Simulation summary

According to transition-state theory on RPBE//r2SCAN+rVV10, the reaction O-AlMe2* + iPrOH → O-AlMe(OiPr)* + CH4 (co-reactant's ligand exchange; following O-H* + AlMe3 → O-AlMe2* + CH4; the grafted Al is bonded to one O and one OH of the surface) on OH-terminated α-cristobalite SiO2(101) with 4.9 OH nm⁻² as single silanols (in-plane supercell area of 1.63 nm²) (remark: r2SCAN+rVV10 missed its lab check on barriers) has a lg(k/s⁻¹) for passage over the barrier from the adsorbed state at 100 °C of 4.2, a lg(k/s⁻¹) for passage over the barrier from the adsorbed state at 200 °C of 6.0, a lg(k/s⁻¹) for passage over the barrier from the adsorbed state at 300 °C of 7.2 and a lg(k/s⁻¹) for passage over the barrier from the adsorbed state at 400 °C of 8.0.
According to LAK on r2SCAN geometries, an O atom (bonded to 4 Zn at 1.93 to 1.96 Å) in a-Ga-Zn-O (cation ratio Ga:Zn = 1:5) (quenched structure 6, no defects) (remark: such values missed their lab check; a learned potential made the glass; the sign means little, as η is near 1) has a C_Q(¹⁷O) of 1.21 MHz.
According to LDA, NaCl-type Zn0.67Mg0.33O with Be substituting 4.17% of the cations (stress-free, Zn30Mg16Be2O48 SQS supercell, one configuration) (remark: the same calculation in r2SCAN+rVV10 missed its lab check) has an energy relative to the wurtzite phase of 84.8 meV per formula unit.
At the r2SCAN+rVV10//rev-vdW-DF2 level, the dissociation of surface-bound SiCl2OC(CH3)(CHC(CH3)(O)) into surface-bound acetylacetonate (acac) and SiCl2 on Sc/Si-terminated ScSi(010) (axes c < a < b) (acac: acetylacetonate) (remark: not checked against measurements) shows a ΔrE for separately adsorbed species of -0.49 eV.
At the r2SCAN with HSE06 band edges level, the point defect Ce_Hf in hafnium(IV) silicate (No. 141) (at the chemical-potential limit giving the lowest formation energy, Δμ(Ce) = -8.97 eV, Δμ(Hf) = -9.45 eV (elemental references)) (remark: not checked against measurements) shows a ΔEf(q = 0) with the Fermi energy at the VBM of 0.70 eV, a ΔEf(q = -1) with the Fermi energy at the VBM of 4.80 eV, a ΔEf(q = -2) with the Fermi energy at the VBM of 12.59 eV and a formation energy ΔEf with the Fermi level at the center of the bandgap of 0.70 eV.
At the RPBE on rescaled r2SCAN geometries level, Mo on one Ru site paired with F displaced from the center of a second, vacant Ru site in Ru (P6_3/mmc) (96-site cell, d_pair = 3.54 Å, site-to-site distance 4.27 Å, 3 host neighbors in common, CN(F–Ru) = 3) (remark: the same calculation in r2SCAN missed its lab check on indium's pairs in Cu and Ag; may include binding to the vacancy beside F; the interaction reaches far, so further shells and periodic images may matter) shows a binding energy Eb (positive values indicate an attractive interaction) of -0.103 eV.
At the r2SCAN+rVV10 on r2SCAN geometries level, an extra Au atom in amorphous Si3N4 (mean over cells' lowest sites) (remark: not checked against measurements; a learned potential made the glass; the guest binds to a flaw of the glass in some cells) shows a charge-state transition level (+1/-1) referenced to the VBM of 1.53 eV.
At the HISS level, the point defect Co_Ge in rutile germanium(IV) oxide (No. 136) (net magnetization 0 μB (q = -1), 1 μB (q = -2), metastable geometry for q = -2) (remark: a lower electronic state was found; this method missed its lab check) shows a charge-state transition level (-1/-2) referenced to the VBM of 4.05 eV and a charge-state transition level (-1/-2) under the CBM of 0.99 eV.
At the r2SCAN+rVV10 level, an O atom (in C4H9O; bonded to C, and to 2 Zn of the surface) of the adsorbed product of the step OH* + tBuOH → OtBu* + H2O on hydroxylated (0001) surface of wurtzite ZnO with 5.6 bridging OH groups per nm² (at a coverage of 0.92/nm²) (remark: the slab has an unscreened polarization field; the product may have lower forms) shows a r(O-C) of 1.42 Å, a shortest adsorbate–surface O–Zn distance of 2.08 Å, a maximum O–Zn bond distance to the substrate of 2.28 Å and a height relative to the topmost heavy atom of the surface before adsorption of 0.1 Å.
According to HSE06-D3(BJ)//r2SCAN+rVV10 with a ωB97M-V cluster correction, the etch step (*N)2(*NH)SiCl + HCl(g) + H2O(g) → (*N)2SiCl2···*NH2 + H2O(g) (HCl adding across the Si-N back bond (to *NH), with H2O as the proton's relay) on β-Si3N4(0001) with Cl and NH coverages of 6.0 and 6.0 nm⁻² (simulation cell of 1.50 nm²) (remark: not checked against measurements; the by-product is still bonded) has a relative energy of the adsorbed product state (separated reactants = 0) of 1.48 eV and an energy required to desorb the volatile reaction product of 0.31 eV.
According to HSE06, the C_Si–In_Si pair in diamond cubic elemental silicon (No. 227) (charge 0, spin 1/2, about Cs symmetry, nucleus: Si with 3 Si at 2.33 to 2.35 Å and 1 In at 2.56 Å, 4.05 Å from the atom with the most spin) (remark: the cell is far too small for this state; the isotropic part lacks core polarization) has a weakest principal silicon-29 hyperfine coupling of 1.96 MHz, a ²⁹Si principal hyperfine coupling constant (intermediate in magnitude) of 6.87 MHz and a silicon-29 hyperfine interaction along the principal axis of strongest coupling of 7.51 MHz.
At the HSE06 ΔSCF on r2SCAN+rVV10 geometries level, an S atom (in SH; bonded to H, and to Ga of the surface) of the adsorbed product of the step H2S → SH* + H* (H2S dissociates at a bond to H) on clean GaAs(110) (at a coverage of 0.74/nm²) (remark: not checked against measurements; the product may have lower forms) shows a ΔEB(S 2p3/2) relative to S bound to 2 H in H2S(g) of -3.91 eV.